Computed values

At the r2SCAN on HSE06 geometries level, a substitutional W impurity at the Hf site in o-hafnium oxide (Pca2_1, no. 29) (charge +1, spin 1/2, about C1 symmetry, nucleus: Hf with 7 O at 2.03 to 2.26 Å, 3.47 Å from the atom with the most spin) (remark: hardly checked against measurements for such a metal; the electron may be partly the host's own; the isotropic part lacks core polarization) shows a ¹⁷⁷Hf Fermi contact hyperfine interaction of 13.2 MHz and a ¹⁷⁷Hf dipolar HFC A_dip (A∥ = A_iso + 2A_dip) of 0.30 MHz.